Calculated properties

crystalline GaAs (F-43m) containing 6.25 Zr_Ga impurities per hundred Ga sites (1.4×10²¹ cm⁻³), regularly spaced neutral dopants, constrained to the pristine r2SCAN cell, no SO coupling by LAK on r2SCAN geometries (remark: not checked against measurements) -> mean energy of the majority-spin Zr d level in the conduction band relative to the VBM 2.47 eV, lower edge of the majority-spin Zr d band in the conduction band relative to the VBM 2.17 eV, maximum energy of the majority-spin Zr d-like conduction-band resonance above E_VBM 2.77 eV, occupation of the majority-spin Zr d level in the conduction band 0.0 %, localization on Zr of the majority-spin Zr d level in the CB 37 %